Computed values

[r2SCAN ΔSCF on r2SCAN+rVV10 geometries] Si(100)-(2×1), with one H on each dimer atom, F atom (bonded to Si of the surface; one of 2 alike) of reacted SF6 (split into F4S (with no bond to the surface) and 2 × F (on Si)), coverage 0.85 per nm² (remark: its lab check passed, but had no case like this; other products may be lower): core-level F 1s binding energy (from the vacuum level of the adsorbate-free surface, calibrated to one measured line) = 690.76 eV
[HSE06 ΔSCF on r2SCAN+rVV10 geometries] α-cristobalite SiO2(101) surface with 4.9 Si-CH3 groups per nm², F atom (in F2N; bonded to N; one of 2 alike) of reacted NF3 (split into CH3F2N (with CH3 from the slab, with no bond to the surface) and F (on Si)), at a coverage of 0.61/nm² (remark: its lab check passed, but had no case like this; other products may be lower): core-level F 1s binding energy (from the vacuum level of the adsorbate-free surface, calibrated to one measured line) = 691.97 eV
[r2SCAN ΔSCF on r2SCAN+rVV10 geometries] bare a-InGaZnO4, F atom (bonded to W, and to Ga of the surface) of intact adsorbed WF6, at a coverage of 0.86/nm² (remark: its lab check passed, but had no case like this; one small patch, and a learned potential made the glass; partly dissociated, with a bond stretched by over 18%; a bond of the surface opens): core-level F 1s binding energy (from the vacuum level of the adsorbate-free surface, calibrated to one measured line) = 691.59 eV
[PBEsol ΔSCF on r2SCAN+rVV10 geometries] bare, unpassivated (0001) surface of the α polymorph of Al2O3, F atom (bonded to C, and to Al of the surface) of intact adsorbed CF3COOH, at a coverage of 0.73/nm² (remark: its lab check passed, but had no case like this; at best metastable, as a reacted form is lower; a bond of the surface opens): core-level F 1s binding energy (from the vacuum level of the adsorbate-free surface, calibrated to one measured line) = 693.22 eV
[PBEsol ΔSCF on r2SCAN+rVV10 geometries] ruthenium (0001) bearing a complete H adlayer in the fcc positions, F atom (in CHF3, which has no bond to the surface; bonded to C; one of 3 alike) of reacted CF3 (turned into CHF3 (with H from the slab, with no bond to the surface)), at a coverage of 0.99/nm² (remark: its lab check passed, but had no case like this; other products may be lower): core-level F 1s binding energy (from the Fermi level, calibrated to one measured line) = 687.52 eV
[PBEsol ΔSCF on r2SCAN+rVV10 geometries] clean monoclinic ZrO2(-111) surface, F atom (bonded to Zr of the surface; one of 2 alike) of reacted NF3 (split into NO (with O from the slab, with no bond to the surface) and 3 × F (on Zr)), at a coverage of 0.75/nm² (remark: its lab check passed, but had no case like this; other products may be lower): core-level F 1s binding energy (from the vacuum level of the adsorbate-free surface, calibrated to one measured line) = 689.37 eV
[PBEsol ΔSCF on r2SCAN+rVV10 geometries] uncovered (111) face of iridium, F atom (bonded to C; one of 6 alike) of intact adsorbed hexafluoroacetylacetone (enol), at a coverage of 0.98/nm² (remark: its lab check passed, but had no case like this): core-level F 1s binding energy (from the Fermi level, calibrated to one measured line) = 686.87 eV
[r2SCAN ΔSCF on r2SCAN+rVV10 geometries] β-Si3N4(0001) with 6.0 NH2 and 6.0 NH per nm², F atom (in F5Mo; bonded to Mo; F-Mo 1.91 Å) of the adsorbed product of the step N-H* + MoF6 → N-MoF5* + HF, coverage 0.67 per nm² (remark: its lab check passed, but had no case like this; the product may have lower forms; less sure, as electrons probably drifted into a level that the hole pulls down): core-level F 1s binding energy (from the vacuum level of the adsorbate-free surface, calibrated to one measured line) = 686.77 eV
[r2SCAN ΔSCF on r2SCAN+rVV10 geometries] bare NiAl (110) substrate, F atom (bonded to Mo, and to Al of the surface; F-Mo 2.08 Å, F-surface Al 1.82 Å; one of 2 alike) of intact adsorbed MoF6, at a coverage of 1.08/nm² (remark: its lab check passed, but had no case like this; partly dissociated, with a bond stretched by over 18%): core-level F 1s binding energy (from the Fermi level, calibrated to one measured line) = 684.90 eV
[PBEsol ΔSCF on r2SCAN+rVV10 geometries] amorphous HfO2 with 6.7 OH per nm², F atom (bonded to Hf of the surface) of reacted XeF2 (split into Xe (with no bond to the surface) and 2 × F (on Hf)), coverage 0.84 per nm² (remark: its lab check passed, but had no case like this; one small patch, and a learned potential made the glass; other products may be lower): core-level F 1s binding energy (from the vacuum level of the adsorbate-free surface, calibrated to one measured line) = 687.80 eV
[r2SCAN ΔSCF on r2SCAN+rVV10 geometries] bare RuAl (110) substrate, F atom (bonded to Ta, and to Al of the surface) of intact adsorbed TaF5, at a coverage of 1.00/nm² (remark: its lab check passed, but had no case like this): core-level F 1s binding energy (from the Fermi level, calibrated to one measured line) = 684.72 eV
[r2SCAN ΔSCF on r2SCAN+rVV10 geometries] uncovered (110) face of molybdenum, F atom (bonded to 3 Mo of the surface; one of 2 alike) of reacted hexafluorobutadiene (split into C4F4 (on Mo) and 2 × F (on Mo)), at a coverage of 0.89/nm² (remark: its lab check passed, but had no case like this; other products may be lower): core-level F 1s binding energy (from the Fermi level, calibrated to one measured line) = 684.59 eV
[r2SCAN ΔSCF on r2SCAN+rVV10 geometries] gaseous molybdenum hexafluoride (MoF6), F atom (bonded to Mo; one of 6 alike), single molecule in vacuum (remark: its lab check passed, but lacked some of these elements): core-level F 1s binding energy (from the vacuum level, calibrated to one measured line) = 693.14 eV, core-level F 1s binding-energy shift (relative to F bonded to H in gaseous HF) = -1.17 eV, initial-state part of the F 1s shift (relative to F bonded to H in gaseous HF) = 1.64 eV, final-state (screening) part of the F 1s shift (relative to F bonded to H in gaseous HF) = -2.81 eV
[PBEsol ΔSCF on r2SCAN+rVV10 geometries] clean (101) face of TiO2 in the anatase structure, F atom (bonded to 2 Ti of the surface) of reacted F2 (split into 2 × F (on Ti)), at a coverage of 0.86/nm² (remark: its lab check passed, but had no case like this; other products may be lower): core-level F 1s binding energy (from the vacuum level of the adsorbate-free surface, calibrated to one measured line) = 690.18 eV
[PBEsol ΔSCF on r2SCAN+rVV10 geometries] pristine (010) facet of Pnma NiSi (smallest lattice constant b), F atom (in F5W; bonded to W; F-W 1.89 Å) of reacted WF6 (split into F5W (on Si) and F (on Si)), at a coverage of 0.89/nm² (remark: its lab check passed, but had no case like this; the thin slab distorts; the surface is metastable, as it has a lower form; other products may be lower): core-level F 1s binding energy (from the Fermi level, calibrated to one measured line) = 685.18 eV
[PBEsol ΔSCF on r2SCAN+rVV10 geometries] bare TiN (100) substrate, F atom (bonded to Ti of the surface) of reacted hexafluorobutadiene (split into C4F5 (on Ti) and F (on Ti)), at a coverage of 0.86/nm² (remark: its lab check passed, but had no case like this; other products may be lower): core-level F 1s binding energy (from the Fermi level, calibrated to one measured line) = 683.87 eV